Compound & Symmetry & Theory & DOS within ~0.4 eV of EF [states/eV per atom] \\
\hline
Hf2S2SeTe & P1 & optB88-vdW & 0.169 \\